At the DFT (r2SCAN) level, Pb on Al's site in α-Al2O3 in R-3c (in its lowest form at each charge) (remark: not checked against measurements) shows an E(0/−) - E_VBM of 3.55 eV, a linear pressure coefficient of ε(0/-1) − E_VBM of 23 meV/GPa and a pressure coefficient of E_C − ε(0/-1) of 27 meV/GPa. According to DD-PBE0 on r2SCAN geometries, an Co atom inserted into amorphous Sc₂O₃ (charge +2, Fermi level at mid-gap, mean over cells' lowest sites) (remark: not checked against measurements; a learned potential made the glass) has an incorporation energy relative to an isolated Co atom of -3.47 eV. According to TASK, an O vacancy near the o-HfO₂(100)/a-SiO₂ interface (5.7 Å into the amorphous SiO2 from interface 1, at a site bonded to 2 Si) (remark: one site in one model; a metastable level in HSE06; includes a wider rearrangement of the stack; not converged with the cell's size; the same calculation in HSE06 missed its lab check) has an ε(0/-1) − E_VBM (orthorhombic HfO₂) of 4.52 eV and an ε(-1/-2) − E_VBM (orthorhombic HfO₂) of 4.76 eV. According to r2SCAN+rVV10//rev-vdW-DF2, cyclo[CCCHCCH(O)CH] adsorbed on Ir(100) (remark: the same calculation in rev-vdW-DF2 missed its lab check) has a formation energy referenced to gas-phase H₂O, CH₄ and H₂ of 8.24 eV.